According to DFT (PBEsol), Zn5MgO6 (space group P31m) has an a-axis length of 5.609 Å, a lattice constant c of 5.201 Å, a crystal density of 5.241 g/cm³, an average nearest-neighbor distance of 1.970 Å and a smallest interatomic separation of 1.966 Å.